Calculated properties

crystal  case  theory  remark  Fermi level, counted upwards from the conduction band minimum, at which the ion takes two electrons and parts into a neutral O vacancy and a distant ion (charge +1) [eV]
Cl on O's site in amorphous In-Ga-Zn oxide (In:Ga:Zn = 1:4:1)  at an O site originally bonded to Ga at 1.83 Å, Ga at 1.92 Å, Ga at 2.15 Å  HSE06 (relaxed in HSE06)  a learned potential made the glass; not checked against measurements; one site in one model  0.41
substitutional chlorine impurity (Cl_O) in low-density (4.75 g cm⁻³) amorphous InGaZnO$_4$  at an O site with original bond lengths of 1.95, 2.00 and 2.05 Å (Zn–O) and 2.06 Å (In–O)  DD-PBE0  a learned potential made the glass; not checked against measurements; one site in one model; includes a lasting rearrangement of the glass  -0.42
Cl on O's site in amorphous In-Ga-Zn oxide (In:Ga:Zn = 2:1:2)  at an O site originally bonded to Ga at 1.82 Å, In at 2.17 Å, In at 2.27 Å, In at 2.31 Å  HSE06 (relaxed in HSE06)  a learned potential made the glass; not checked against measurements; one site in one model  0.57
F on O's site in amorphous Ga2O3  at an O site originally bonded to Ga at 1.83 Å, Ga at 1.90 Å, Ga at 1.93 Å  DFT-HSE06  a learned potential made the glass; not checked against measurements; one site in one model  -0.21